PBEsol gives Si: the Si(001) surface with 1 Si and 4 H added, structure a0369c an E_rel (start = 0) of -1.78 eV.